Computed values

crystal  symmetry  functional  remark  largest spin moment on one atom [μB]
CrMn3Te4 (chromium manganese telluride)  P-3m1  PBEsol  not the ground state  3.384